Computed values

When an O atom (neighbours Ga at 2.06 Å (which has 4 O), In at 2.18 Å (5 O), In at 2.18 Å (6 O), In at 2.21 Å (6 O); 3.72 Å from the defect) at an O vacancy holding one H (charge -1; as H on metal; the missing O was bonded to 4 In; nearest metals In at 2.0 Å, In at 2.5 Å, In at 2.5 Å, Ga at 2.7 Å and In at 3.2 Å) in amorphous In-Ga-Zn oxide (In:Ga:Zn = 10:1:1) is calculated with DFT (r2SCAN) (remark: such values missed their lab check; a learned potential made the glass; it may ionize in a larger cell; metals trap two of the electrons, and in HSE06 such forms are almost never as stable as charge +1; includes a lasting rearrangement of the glass), the quadrupole coupling C_Q of ¹⁷O is -1.88 MHz and the field-gradient asymmetry η is 0.63.

When an indium vacancy neighboring nitrogen at the phosphorus position in InP (indium monophosphide) (charge -2, spin 1/2, about Cs symmetry, nucleus: N with 3 In at 2.11 to 2.12 Å, part of the defect, 4.65 Å from the atom with the most spin) is calculated with r2SCAN on HSE06 geometries, the quadrupole coupling eQVzz/h of ¹⁴N is -3.45 MHz and the net spin on the atom (in its Voronoi cell) is 0.009 electrons.

When vacancy-mediated migration of platinum in Ni₂Si (dinickel silicide) (space group Pnma, orthorhombic) (on Ni's site, paired with a vacancy of Ni, axes b < a < c) is calculated with DFT (r2SCAN), the Bader charge of Pt (in the lowest state) is -1.14 e, the magnetic moment of Pt (in the lowest state) is 0 μB, the relaxation volume (in the lowest state) is 2.4 Å³, the shortest Pt-Si distance (in the lowest state) is 2.38 Å and the shortest Pt-Ni distance (in the lowest state) is 2.62 Å.

We ran PBE0-D3(BJ)//ωB97X-D3(BJ) on the gas-phase dissociative electron attachment e⁻ + TiH(vinyl)3 → Ti(vinyl)3 + H⁻ (remark: not checked against measurements) and found that its thermochemical threshold energy at 0 K is 1.80 eV.

When an In atom (neighbours O at 2.14, 2.18, 2.19 and 2.21 Å; H at 1.88 Å; nearest metal In at 3.10 Å; 1.88 Å from the defect) at an O vacancy with one H 3.5 Å away (charge 0; as H on metal; the missing O was bonded to 3 In; the metals nearest to the vacant site are In at 2.0 Å, In at 2.3 Å, In at 2.5 Å, In at 2.8 Å and Zn at 3.4 Å) in amorphous indium gallium zinc oxide with an atomic ratio of In:Ga:Zn = 5:1:6 is calculated with HSE06 on r2SCAN geometries (remark: a learned potential made the glass; it may ionize in a larger cell; this form is never the stable one in HSE06), the net s spin on the atom (in its PAW sphere) is 0.006 electrons, the net p spin on the atom (in its PAW sphere) is 0.006 electrons and the net d spin on the atom (in its PAW sphere) is 0.003 electrons.

We ran DFT (r2SCAN) on cubic zinc blende Zn₀.₆₇Mg₀.₃₃O with S replacing 4.17% of the anions (stress-free, one quasi-random Zn32Mg16O46S2 cell) (remark: not checked against measurements) and found that its lattice constant a is 4.586 Å.

We ran harmonic transition-state theory on RPBE//rev-vdW-DF2 on the reaction Co(acac)2* → Co(acac)* + acac* on Al/Co-terminated CoAl(110) (acac: acetylacetonate) (remark: the program warned about an electronic state) and found that its log10 of the backward rate constant in s⁻¹ (300 °C, per site at unit coverages) is 0.7.

When atomic H adsorbed on Mo(321) precovered with 1.8 acac per nm² (1.67 nm² cell, acac: acetylacetonate) is calculated with RPBE//rev-vdW-DF2 (remark: the same calculation in rev-vdW-DF2 missed its lab check on clean surfaces; the layer has a lower arrangement that the search missed; the clean surface's cell may differ in width), the change in adsorption energy from the clean surface (positive if weaker) is 0.34 eV.

When the reaction Ir(MeCp)(chd)* → Ir(cyclo[CH2CHCHCHCHCH])(MeCp)* + H* on Ir(111) precovered with 5.6 CO per nm² (1.61 nm² cell, chd: 1,3-cyclohexadiene) is calculated with rev-vdW-DF2 (remark: this method missed its lab check on clean surfaces' barriers; it binds differently on the clean surface), the energy of the transition state less that on the clean surface, both relative to the gas is -0.19 eV.

We ran r2SCAN molecular dynamics on the W primary knock-on atom (PKA) in WS₂ (tungsten(IV) sulfide) (2H polytype, bonded to 6 S, 150-atom cell at 0 K, at r2SCAN+rVV10's lattice, kicked about 3° off [0001], 48° from pointing at a bonded neighbour, on a line that passes 0.2 Å from the S atom 4.7 Å ahead, one trajectory after a recoil of 15.7 eV) and found that its time of the highest potential energy is 168.0 fs, its distance of the struck atom from its site (at the highest potential energy) is 2.62 Å, its closest S-S approach in the cell is 2.30 Å, its closest S-W approach in the cell is 2.04 Å and its closest W-W approach in the cell is 3.03 Å.

When V_O near the a-HfO₂/a-SiO₂ interface (2.9 Å into the amorphous HfO2 from interface 2, total charge +1, reaction: H in the O vacancy → the vacancy + H on a nearby anion) is calculated with DFT (r2SCAN) (remark: one path at one site in one model; not checked against measurements), the forward barrier is 3.30 eV.

We ran r2SCAN+rVV10 on an isolated slab with 6 metal-atom layers built from bulk P42/nmc HfO₂ in the (101) orientation (indexed on a 3.6 × 3.6 × 5.2 Å cell, with 2 H2O taken up on each face, doped with 2 Y for Hf and 1 O vacancy per 45 Å² cell, dopants in the second cation layer at the face with the lower vacuum level before doping) (remark: not checked against measurements; sensitive to the arrangement of H; the k-mesh can miss a band edge) and found that its ionisation energy (face with the higher vacuum level before doping) is 6.92 eV, its ionisation energy (face with the lower vacuum level before doping) is 5.55 eV, its electron affinity (face with the higher vacuum level before doping) is 2.79 eV, its electron affinity (face with the lower vacuum level before doping) is 1.42 eV and its computed band gap (counting any surface states) is 4.14 eV.

We ran DFT (r2SCAN) on HfO₂ in the tetragonal P42/nmc structure with Ca replacing 6.25% of the cations, charge-balanced by vacancies on 3.12% of the O sites (clamped to the polar phase's (111) plane at +2% biaxial strain, in its own lowest orientation, one quasi-random Hf30Ca2O62 cell) (remark: the same calculation in r2SCAN+rVV10 missed its lab check; the tetragonal cell is distorted, and is tetragonal only on average) and found that its energy relative to the polar Pca21 film is -13.7 meV per formula unit.

When yttrium at the germanium position neighboring yttrium at the germanium position in hexagonal germanium oxide (charge -1, spin 1/2, about C1 symmetry, nucleus: O with 1 Ge at 1.81 Å, with the most spin) is calculated with PBEsol on HSE06 geometries (remark: this charge is never the stable one), the isotropic ¹⁷O hyperfine coupling a is -23.5 MHz, the axial ¹⁷O hyperfine coupling b (A∥ = a + 2b) is -118 MHz, the quadrupole coupling eQVzz/h of ¹⁷O is -12.1 MHz and the net spin on the atom (in its Voronoi cell) is 0.798 electrons.

We ran rev-vdW-DF2//r2SCAN+rVV10 on the etch reaction SrF2(s) + 2 CO(g) → SrF2(CO)2(g) of SrF₂ (bulk) (space group Fm-3m) (remark: only r2SCAN+rVV10 has a lab check's verdict) and found that its overall reaction energy per atom removed is 3.58 eV.

When the reaction Si-CH3 + CH3OH → Si-OCH3 + CH4 of one molecule with one Si-CH3 bond in amorphous organosilicate dielectric (SiCOH) containing one -CH3 group per silicon atom (simulated as Si₂₂C₂₂O₃₃H₆₆) (at the bond with the lowest transition state found) is calculated with PBE0-D3(BJ) on r2SCAN+rVV10 geometries (remark: barely checked against measurements; the glass is a bond-switching model; probably about 0.2 eV too low, to judge by coupled cluster on molecules), the activation barrier (from the molecule's lowest state beside the bond) is 1.86 eV.

We ran PBEsol on r2SCAN geometries on one impact of a neutral 25 eV Ar atom on α-quartz SiO2(0001) with 9.7 geminal silanols per nm², after adding 2.8 HCl per nm² (incident along the normal, aimed at a point 0.1 Å from the highest Si atom, on a line that passes 1.83 Å from H 1.2 Å above the top and 1.46 Å from H 0.7 Å above the top, slab at 0 K) (remark: not checked against measurements; a longer run might end differently; one trajectory, not a mean) and found that its lasting energy change (of the relaxed slab and whatever left it, at rest, over the untouched slab and the free projectile) is 3.60 eV.

When the platinum interstitial in Al₇BN₈ (space group Cm, monoclinic) (an ordered alloy) is calculated with r2SCAN with HSE06 band edges (remark: a further charge may be stable; a lower state may be missing), the highest stable charge is 4 e and the lowest stable charge is -2 e.

When thermal ALD of TiSi2 on Si-terminated C49-TiSi2(021) (axes a < c < b) from Ti(C6H6)2, then SiH3N(CH3)2 (doses: 10 Pa for 2 s then 100 Pa for 10 s, with 5 s purges) is calculated with a mean-field microkinetic model on RPBE//rev-vdW-DF2 (worse than guessing on published processes) (remark: this model missed its lab check; growth from the precursor alone may be false; the model has no sink for the precursor's carbon, so any that stays limits growth; no growth of TiSi2; that may be false, as this functional puts deposition too far uphill), the net Si growth per cycle (400 °C) is 0.025 atoms/nm² and the net Ti growth per cycle (400 °C) is 0.00 atoms/nm².

When randomly distributed Sb_Al substitutional defects in CuAl₂ (copper dialuminide) (space group I4/mcm, tetragonal) (11.9 per 100 lattice sites, or 18% of the Al sites, atoms at rest, averaged over directions) is calculated with PBEsol + Kubo-Greenwood (remark: not fully relaxed), the residual resistivity is 25.3 μΩ cm and the residual resistivity per defect concentration is 2.1 μΩ cm per % of sites.

When monolayer boron phosphide on a polar monolayer of α-In2Se3-type Ga2Se3 (2×2 on √3×√3 cells, rotated by 30°, the polar layer strained to fit, the polar layer's dipole away from boron phosphide, which lies on its sixfold side) is calculated with optB86b-vdW (remark: not checked against measurements), the electrostatic potential step (vacuum above minus below) is -0.907 V.

We ran DFT-PBEsol on SrSnO₃ perovskite ((110) film at 0% biaxial strain, space group P-1, pseudocubic axes a ≤ b) (remark: the same calculation in r2SCAN+rVV10 missed its lab check; functionals give different space groups; r2SCAN+rVV10 missed a lab check of how strain shifts anatase's soft mode) and found that its soft-mode share of the ionic permittivity along b is 0.22 and its soft-mode share of the ionic permittivity along c is 0.22.

When a free-standing 3.16 nm thick (010) film of HfSi2 (space group Cmcm) (21 atomic layers, both faces Si-terminated and cut 2.10 Å above the next Hf layer, 300 K, current along [001]) is calculated with PBEsol on rescaled r2SCAN geometries (remark: not checked against measurements), the ballistic conductance per width (Fermi level shifted by -0.2 eV) is 18.2 G₀/nm, the ballistic conductance per width (Fermi level shifted by -0.1 eV) is 17.4 G₀/nm, the ballistic conductance per width (Fermi level shifted by +0.1 eV) is 16.9 G₀/nm and the ballistic conductance per width (Fermi level shifted by +0.2 eV) is 18.4 G₀/nm.

We ran rev-vdW-DF2 on the band of the Si-O stretch of O bonded to two Al and Si (mixed with the bend of OH bonded to two Al; skeletal bend at Si bonded to three C and O; one mode per cell) at the reacting site before the step O-SiMe3* + Al2Me6 → O-Al2Me5* + SiMe4 (earlier: SiMe3(NMe2) binds at O-H and loses NMe2 as HNMe2) on hydroxylated α-Al2O3(0001), with 15.3 bridging OH per nm² (1.4 nm² cell) (remark: not checked against measurements) and found that its infrared intensity (per cell, field normal to the surface) is 66 km/mol.

We ran DFT (r2SCAN) on an In atom (with a share of the trapped electrons; neighbours O at 2.12, 2.23, 2.28 and 2.43 Å; nearest metal Ga at 2.96 Å; 1.72 Å from the defect) at an O vacancy (charge 0; the missing O was bonded to 2 In and 1 Ga; nearest metals In at 1.7 Å, Ga at 1.9 Å, In at 2.4 Å, In at 3.4 Å and In at 3.4 Å) in amorphous In-Ga mixed oxide with a molar In-to-Ga ratio of 2:1 (remark: a learned potential made the glass; it may ionize in a larger cell) and found that its gain of s electrons in the atom's sphere (relative to the same atom without the defect) is 0.16.

We ran hybrid DFT (HSE06) on lithium at the gallium position neighboring calcium at the gallium position in GaN (gallium mononitride) (charge -2, spin 1/2, about Cs symmetry, nucleus: Ga with 4 N at 1.90 to 1.96 Å, 1.9 Å from the atom with the most spin, mean of 2 alike) (remark: the isotropic part lacks core polarization) and found that its principal ⁶⁹Ga hyperfine value (smallest in size) is -102 MHz, its principal ⁶⁹Ga hyperfine value (middle in size) is -105 MHz and its principal ⁶⁹Ga hyperfine value (largest in size) is -108 MHz.

When the reaction NH3(g) → N(surface) + 3/2 H2(g) on N-covered W(110) at a coverage of 14.2 N atoms/nm², starting from the clean surface (0.85 nm² cell) is calculated with r2SCAN+rVV10 (remark: this method missed its lab check; a rebuilt layer, which a real surface needn't reach), the mean reaction energy (from zero up to this coverage) is -0.51 eV.

When a single Hf atom adsorbed on a free-standing 1H-MoS₂ monolayer containing one substitutional Re at one Mo site is calculated with rev-vdW-DF2 on r2SCAN+rVV10 geometries (remark: not checked against measurements; a lower state that displaces an atom of the sheet isn't counted), the barrier to pass through the sheet from its deepest site is 2.28 eV.

We ran DFT-PBEsol on the band of the N-H stretch of hydrogen-bonded NH2 bonded to Si (one mode per cell) at the reacting site after the step N-HfCl2(NH2)* + NH3 → N-HfCl(NH2)2* + HCl (earlier: HfCl4 binds at N-H and loses Cl as HCl, then NH3 replaces the grafted group's Cl with NH2, releasing HCl) on (0001) surface of β-Si₃N₄ bearing 6.0 NH₂ and 6.0 NH per square nanometer (1.5 nm² cell) (remark: not checked against measurements; the product may have lower forms; rough, from few k-points) and found that its infrared intensity (per cell, summed over both in-plane directions) is 1500 km/mol.

We ran HSE06-D3(BJ)//r2SCAN+rVV10 on a neutral Te atom on Si's site in hydrogen-covered silicon (001)-2×1 surface with its in-plane lattice parameter changed by −3.0% (2.22 nm² cell) (remark: r2SCAN+rVV10 missed its lab check; its electronic state is in doubt) and found that its segregation energy from the ninth atomic layer to the top atomic layer, with that site's H gone to the gas as ½ H2 (negative if favourable) is -1.66 eV.

We ran r2SCAN ΔSCF on r2SCAN+rVV10 geometries on a surface In atom (bonded to 5 O; 3.8 Å below the adsorbate-free surface's top heavy atom) beside the adsorbed product of the step O-H* + O-AlCl2* → (O)2AlCl* + HCl (earlier: AlCl3 monomer binds at O-H and loses Cl as HCl) on OH-terminated amorphous InGaZnO₄ (6.9 OH nm⁻²) (coverage 0.86 per nm²) (remark: its lab check passed, but had no case like this; one small patch, and a learned potential made the glass; the surface is metastable, as it has a lower form; its calibration, in a metal, may not carry over; the product may have lower forms) and found that its core-level In 3d5/2 binding energy (from the vacuum level of the adsorbate-free surface, calibrated to one measured line) is 449.20 eV.

When hydrogen at the phosphorus position in ordered Ga₀.₂₅Al₀.₇₅P (space group P-43m, cubic) (an ordered alloy) is calculated with DD-RSH-CAM, the distance from the H atom to its nearest neighbour, Al (charge +2) is 1.90 Å, the displacement of the H atom from the lattice site (charge +2) is 0.84 Å, the distance from the H atom to its nearest neighbour, Al (charge 0) is 1.80 Å, the displacement of the H atom from the lattice site (charge 0) is 1.27 Å, the distance from the H atom to its nearest neighbour, Al (charge -1) is 1.70 Å and the displacement of the H atom from the lattice site (charge -1) is 1.26 Å.